Computed values

compound, space group, system, method, remark, result
Ge3Se2Te, P3m1, tellurium vacancy (VTe), r2SCAN+rVV10 with HSE06 band edges, further charges may be stable, acceptor level (0/-) above E_v 0.00 eV; acceptor level (0/-) below E_c 0.69 eV; double acceptor level (-/2-) above E_v 0.00 eV; double acceptor level (-/2-) below E_c 0.69 eV
coesite (O2Si), C2/c, hydrogen interstitial defect (H_i), r2SCAN with HSE06 band edges, -, transition level (+/-) above E_v 4.96 eV; transition level (+/-) below E_c 2.74 eV
AlAuTe2, Ibam, fluorine on the tellurium site (FTe), HSE, -, transition level (+/-) above E_v 1.02 eV; transition level (+/-) below E_c 0.38 eV
AgCuHgS4Si, I-4, copper vacancy (VCu), HSE, -, acceptor level (0/-) above E_v 0.06 eV; acceptor level (0/-) below E_c 1.40 eV